| compound | space group | method | calculated minimum direct energy gap [eV] |
|---|---|---|---|
| cubic CsGeBr3 | Pm-3m | PBEsol | 0.316 |